{"formula": "Sn₂KI₄Cl", "sg": "Cmcm", "case": "(023)-oriented surface", "xc": "r2SCAN meta-GGA", "surface formation energy [J m⁻²]": 0.08}
{"formula": "Ca₄Li₂SiTe₃", "sg": "Pmmn", "case": "(102)-oriented surface", "xc": "r2SCAN meta-GGA", "remark": "may be polar", "surface formation energy [J m⁻²]": 0.57}